1. monoclinic Ge₂Ni₂PtRuSi₂ (Pm), (1,1) superlattice: PBE mean interatomic distance between silicon and its 8 nearest neighbouring atoms 2.550 Å, mean interatomic distance between germanium and its 8 nearest neighbouring atoms 2.553 Å
2. monoclinic Pt₃PdSi₄ (platinum palladium silicide) (Pm): PBEsol mean interatomic distance between silicon and its 8 nearest neighbouring atoms 2.594 Å